DFT results

tetragonal Pt5Rh4 [I4/mmm] by DFT (r2SCAN) -> volumetric mass density 17.42 g/cm3, energy relative to competing phases 5 meV per atom, atomisation energy per atom 5.60 eV atom⁻¹, density of states at the Fermi energy 1.48 per eV per atom
trigonal GaTbI(0001) slab [P-3m1] by r2SCAN+D4 -> E_vac − E_F 4.20 eV
K2ZnS2 [Ibam] by DFT (r2SCAN) -> volumetric mass density 2.64 g/cm3, energy relative to competing phases -48 meV per atom, atomisation energy per atom 3.09 eV atom⁻¹
MgHgZn2S4 [I-42m], interstitial Ni by the study of a defect (r2SCAN, against HSE06's band edges) -> mid-gap defect formation energy in the most favourable chemical-potential limit 1.65 eV, midgap interstitial formation energy E_form relative to the elemental phase 1.16 eV
orthorhombic Co2U3Si7 [Cmmm] by DFT (r2SCAN) -> lowest energy change on exchanging the positions of two dissimilar atoms 1.88 eV
hexagonal Au2Pt3Ba(21-31) slab [P6/mmm] by DFT (r2SCAN) -> surface energy per unit area 1.25 J/m^2
Sr2GeO4 [P21/c], (010) surface by DFT (r2SCAN) -> surface energy per unit area 0.89 J/m^2
cubic perovskite InLaO3 by DFT (r2SCAN) -> bulk modulus 165 GPa